Simulation summary

| Crystal | Space group | Functional | Formation energy [eV/atom] |
|---|---|---|---|
| C₂Er₂Te | C2/m, monoclinic | r²SCAN+rVV10 | -0.94 |